DFT results

Task: estimate the DFT-PBEsol result for Ta$_2$Mo$_5$ (space group R$\bar{3}$m) ((10$\bar{1}$0)-plane biaxial strain: +2%, cell clamped out of plane).
Answer: density of states within about 0.2 eV of the Fermi level 0.476 states/eV per atom, energy relative to the unstrained cell 21.58 meV/atom and mean in-plane stress, positive in tension 10.71 GPa

Task: estimate the DFT (LDA) result for CsCl-type NiTi (at a pressure of 16 GPa).
Answer: density of states within about 0.2 eV of the Fermi level 1.309 states/eV per atom and mean Fermi velocity 3.638 10⁵ m/s

Q: What does DFT-HSE06 give for MgLuNi$_2$P$_2$ (space group P$\bar{3}$m1) (in the MgLaNi$_2$P$_2$ lattice)?
A: The density of states within about 0.2 eV of the Fermi level is 0.461 states/eV per atom.

Q: What does DFT-HSE06 give for BaMgAgGa (space group R3m) (+3.6% uniaxial deformation along [0001], cell otherwise fixed)?
A: The density of states within about 0.2 eV of the Fermi level is 0.505 states/eV per atom and the mean Fermi velocity is 4.446 10⁵ m/s.

Task: estimate the r²SCAN+SOC result for Hf$_2$SnO (space group Fdd2).
Answer: density of states within about 0.2 eV of the Fermi level 0.239 states/eV per atom

Q: What does MS-B86bl give for Ni$_4$CuAl$_3$ (space group P4/mmm) (in the Ni$_4$AuAl$_3$ lattice)?
A: The density of states within about 0.2 eV of the Fermi level is 0.567 states/eV per atom.

Q: What does PBEsol+SOC give for Sb (space group Im-3m)?
A: The density of states within about 0.2 eV of the Fermi level is 0.606 states/eV per atom and the mean Fermi velocity is 14.22 10⁵ m/s.

Q: What does r²SCAN+SOC give for Cu$_5$Zn$_4$In (space group P4/mmm) (-1.6% uniaxial deformation along [110])?
A: The density of states within about 0.2 eV of the Fermi level is 0.217 states/eV per atom.

Task: estimate the DFT (LDA) result for CaAg$_6$Ge$_2$ (space group P4/mmm) ((001)-plane biaxial strain: +2%, cell clamped out of plane).
Answer: density of states within about 0.2 eV of the Fermi level 0.296 states/eV per atom

Q: What does MS2 give for Ta$_2$Ir (space group I4/mmm) (-1% uniaxial deformation along [001])?
A: The density of states within about 0.2 eV of the Fermi level is 0.950 states/eV per atom, the mean Fermi velocity is 3.699 10⁵ m/s, the energy relative to the unstrained cell is 1.426 meV/atom and the uniaxial stress, positive in tension is -2.388 GPa.

Q: What does r²SCAN+rVV10 give for CoPt7 (space group Fm-3m)?
A: The density of states within about 0.2 eV of the Fermi level is 0.985 states/eV per atom, the spin polarisation near the Fermi level is -8.23 % and the largest spin moment on one atom is 2.355 μB.

Task: estimate the rev-vdW-DF2 result for SnPtSSe3 (space group P3m1) (+2.25% shear strain between [0001] and [11-20]).
Answer: density of states within about 0.2 eV of the Fermi level 0.099 states/eV per atom, energy relative to the unstrained cell 0.486 meV/atom and shear stress 0.307 GPa